Simulation summary

## bare tungsten(110), reaction Hf(NEtMe)4 → C12H31HfN4* + H* (by C-H scission; Hf(NEtMe)4 = tetrakis(ethylmethylamido)hafnium) at a full inhibitor layer of trimethoxy(propyl)silane (bound by Si(nPr)(OMe)3 → SiC5H13O2* + CH2O* + ½ H2; 2.0 per nm²), less one molecule per cell,, A = 1.48 nm² per cell
optB88-vdW//r2SCAN+rVV10 results
remark: not checked against measurements; an unconfirmed saddle; the reference layer relaxed to a lower form
transition-state energy relative to the separated reactants: -0.86 eV
activation barrier relative to the adsorbed state: 0.73 eV
ΔETS, inhibited minus uninhibited surface, each at its best site: 1.86 eV

## bare amorphous HfO2, reaction [C6H7N]* + MoCl5 → [C6H7N]·MoCl5 at a full inhibitor layer of aniline (bound by aniline → C6H6N* + H*; 1.7 per nm²), 1.19 nm² cell
optB88-vdW//r2SCAN+rVV10 results
remark: not checked against measurements; one patch of a glass that a learned potential made
transition-state energy relative to the separated reactants: -0.88 eV
activation barrier relative to the adsorbed state: 1.61 eV
ΔE_rxn (separated reactants → separated products): 1.05 eV

## bare Ru(0001), reaction HfCl4 → HfCl3* + Cl* at a full inhibitor layer of 1-hexyne (bound by BuCCH → C6H9* + ½ H2; 6.3 per nm²), less one molecule per cell,, 1.57 nm² cell
r2SCAN+rVV10 results
remark: not checked against measurements; from a constrained structure, not a true saddle; the top may be a constrained point on the way into the layer
transition-state energy relative to the separated reactants: 0.74 eV
activation barrier relative to the adsorbed state: 1.11 eV
ΔETS, inhibited minus uninhibited surface, each at its best site: 3.56 eV

## β-Si3N4(0001) with surface group densities of 6.0 nm⁻² (OH) and 6.0 nm⁻² (NH), reaction O-[C3H9Si]* + MoCl5 → O-MoCl4* + [C3H9Si]Cl at a full inhibitor layer of (dimethylamino)trimethylsilane (bound by SiMe3(NMe2) + H* → SiC3H9* + C2H7N; 2.0 per nm²), less one molecule per cell,, A = 1.50 nm² per cell
r2SCAN+rVV10 results
remark: not checked against measurements; an unconfirmed saddle; the slab has a lower form
transition-state energy relative to the separated reactants: 1.88 eV
activation barrier relative to the adsorbed state: 3.24 eV

## bare Mo(110), reaction Mo(CO)6 → Mo(CO)5* + CO* at a full inhibitor layer of trimethoxy(propyl)silane (bound by Si(nPr)(OMe)3 → SiC5H13O2* + CH2O* + ½ H2; 2.0 per nm²), less one molecule per cell,, 1.54 nm² cell
optB88-vdW//r2SCAN+rVV10 results
remark: not checked against measurements; from a constrained structure, not a true saddle; the inhibitors move aside, over an unknown barrier
transition-state energy relative to the separated reactants: -4.81 eV
ΔETS, inhibited minus uninhibited surface, each at its best site: -0.49 eV

## amorphous Al2O3 with 7.2×10¹⁴ OH/cm², reaction Hf(MeCp)2Me(OMe) → Hf(MeCp)2(OMe)* + Me* (Hf(MeCp)2Me(OMe) = methoxo(methyl)bis(methylcyclopentadienyl)hafnium), A = 2.22 nm² per cell
HSE06-D3(BJ)//r2SCAN+rVV10 results
remark: r2SCAN+rVV10 missed its lab check on barriers; one patch of a glass that a learned potential made; the slab has a lower form
transition-state energy relative to the separated reactants: -0.42 eV

## hydroxylated m-ZrO2(-111) with 4.5 bridging OH/nm², reaction [C4H10O3P]H* + HfCl4 → [C4H10O3P]HfCl3* + HCl at a full inhibitor layer of butylphosphonic acid (bound by BuPO3H2 + OH* → PC4H10O3* + H2O; 4.5 per nm²), less one molecule per cell,, A = 1.33 nm² per cell
optB88-vdW//r2SCAN+rVV10 results
remark: not checked against measurements; an unconfirmed saddle; the reference layer relaxed to a lower form
transition-state energy relative to the separated reactants: -0.11 eV
activation barrier relative to the adsorbed state: 0.60 eV

## amorphous SiO2 with 4.1 OH per nm², reaction WF6 → WF5* + F* at a full inhibitor layer of (dimethylamino)trimethylsilane (bound by SiMe3(NMe2) + H* → SiC3H9* + C2H7N; 2.8 per nm²), less one molecule per cell,, 1.45 nm² cell
optB88-vdW//r2SCAN+rVV10 results
remark: not checked against measurements; an unconfirmed saddle; one patch of a glass that a learned potential made; the slab has a lower form
transition-state energy relative to the separated reactants: 0.25 eV
activation barrier relative to the adsorbed state: 0.76 eV
ΔETS, inhibited minus uninhibited surface, each at its best site: -0.14 eV

## F-doped silicon oxide (SiOF) with 7 at.% F (amorphous Si36F8O68 model), reaction Si-O + HF → Si-F + H-O of one molecule with one Si-O bond, one 1.62 Å Si-O bond singled out for a low TS, attacked Si center bearing 1 F and 3 O, outgoing O attached to 2 Si with its other bond 122° from the one that breaks
rev-vdW-DF2 on r2SCAN+rVV10 geometries results
remark: barely checked against measurements; the glass is a bond-switching model; probably about 0.2 eV too low, to judge by coupled cluster on molecules; the attacked bond doesn't fully break
ETS (vs. free gas + empty glass): 0.64 eV
Ea (from the molecule's lowest state next to the bond): 0.96 eV

## a-SiOₓ (x = 1.75, Si40O70 model), reaction Si-Si + HF → Si-F + H-Si of one molecule with one Si-Si bond, one scissile bond of 2.29 Å chosen for a low-energy transition state, 3 O and 1 Si around the attacked Si, 3 O and 1 Si around the leaving Si at 100°, 109° and 120° to the scissile bond
PBE0-D3(BJ) on r2SCAN+rVV10 geometries results
remark: barely checked against measurements; the glass is a bond-switching model; other bonds change too; probably about 0.2 eV too low, to judge by coupled cluster on molecules
ETS (vs. free gas + empty glass): 1.40 eV
Ea (from the molecule's lowest state next to the bond): 1.14 eV

## clean (100)-oriented TiN surface, reaction Ru(chd)(CO)3 → C9H7O3Ru* + H* (by C-H scission, on the surface's metal atoms; Ru(chd)(CO)3 = tricarbonyl(1,3-cyclohexadiene)ruthenium) at a full inhibitor layer of acetylacetone (enol) (bound by Hacac → C5H7O2* + ½ H2; 3.4 per nm²), A = 1.78 nm² per cell
rev-vdW-DF2//r2SCAN+rVV10 results
remark: not checked against measurements; from a constrained structure, not a true saddle
transition-state energy relative to the separated reactants: 4.82 eV
ΔETS, inhibited minus uninhibited surface, each at its best site: 4.67 eV

## bare WC(0001), ending in W, reaction Ru(EtCp)2 → C14H17Ru* + H* (by C-H scission; Ru(EtCp)2 = bis(ethylcyclopentadienyl)ruthenium), 0.88 nm² cell
RPBE//r2SCAN+rVV10 results
remark: r2SCAN+rVV10 missed its lab check on barriers; crowded by its periodic images
transition-state energy relative to the separated reactants: 0.78 eV

## a-SiC:H (42 at.% H, Si40C44H60), reaction Si-CH3 + H2O → Si-OH + CH4 of one molecule with one Si-CH3 bond, at one 1.89 Å bond picked for a low product, with the attacked Si bonded to 3 C and 1 Si, and the leaving C to 3 H and 1 Si at angles of 107°, 107° and 119° to the bond
rev-vdW-DF2 on r2SCAN+rVV10 geometries results
remark: barely checked against measurements; the glass is a bond-switching model; probably about 0.2 eV too low, to judge by coupled cluster on molecules
ETS (vs. free gas + empty glass): 1.85 eV
Ea (from the molecule's lowest state next to the bond): 1.30 eV

## amorphous Ta2O5 with 4.7×10¹⁴ OH/cm², reaction O-[C5H13O2Si]* + Ru(EtCp)2 → O-Ru(EtCp)* + [C5H13O2Si]EtCp (Ru(EtCp)2 = bis(ethylcyclopentadienyl)ruthenium) at a full inhibitor layer of trimethoxy(propyl)silane (bound by Si(nPr)(OMe)3 + H* → SiC5H13O2* + CH4O; 1.6 per nm²), less one molecule per cell,, A = 1.27 nm² per cell
rev-vdW-DF2//r2SCAN+rVV10 results
remark: not checked against measurements; from a constrained structure, not a true saddle; one patch of a glass that a learned potential made; the slab has a lower form
transition-state energy relative to the separated reactants: 4.33 eV
activation barrier relative to the adsorbed state: 5.35 eV

## clean Si0.5Ge0.5(001)-2×1, strained to the lattice of Si (−2.0%), reaction AsH3(g) → AsH2* + H* (dissociative adsorption; AsH2 goes to the Ge atom and H to the Si atom) at the two atoms of one dimer (bare Si and bare Ge), 2.36 nm² cell
r2SCAN+rVV10 results
remark: this method missed its lab check on barriers; a higher saddle may lie on the way; one random arrangement of the alloy
transition-state energy relative to the separated reactants: 0.12 eV
energy barrier of the reverse step: 2.33 eV

## bare copper(111), reaction Hf(NMe2)4 → Hf(NMe2)3* + NMe2* (Hf(NMe2)4 = tetrakis(dimethylamido)hafnium) at a full inhibitor layer of pivalic acid (bound by tBuCOOH → C5H9O2* + ½ H2; 3.4 per nm²), A = 1.48 nm² per cell
rev-vdW-DF2//r2SCAN+rVV10 results
remark: not checked against measurements; a higher saddle may lie on the way; an unconfirmed saddle; the inhibitors move aside, over an unknown barrier
transition-state energy relative to the separated reactants: 2.27 eV
activation barrier relative to the adsorbed state: 2.79 eV